* Nb3VS6 in P6322: DFT (r2SCAN) maximum integrated spin magnetization within an atomic sphere 1.80 Bohr magnetons, average spin splitting in the highest 1 eV of occupied states 0.004 eV, average spin splitting within 1 eV above the conduction band minimum 0.007 eV, max. current spin polarization P_max 0.0 %, energy difference E_non-AM − EAM between the most stable non-altermagnetic and altermagnetic orders 1.4 meV per magnetic atom
* KSb3O4Br2 in Amm2, No. 38: r²SCAN shifted to the HSE06 gap threshold energy for direct absorption of 1 per micrometer 3.19 eV, theoretical offset of the absorption onset above the band gap 0.51 eV, threshold energy for direct absorption of 10 per micrometer 3.62 eV, direct absorption coefficient at 589 nm 0.00 per μm, limiting efficiency of a 0.5-micrometre-thick solar cell based on the direct absorption spectrum 2.3 %
* Al5Sb3Te3 in Pmm2: r²SCAN+rVV10 C44 27.4 GPa, C55 31.7 GPa, C66 11.8 GPa
* Ca2Ag12Ga5 in R-3m, No. 166: DFT (r2SCAN) shortest Ga–Ga bond length 2.55 Å, closest Ag–Ga contact distance 2.71 Å, closest Ca–Ag contact distance 3.31 Å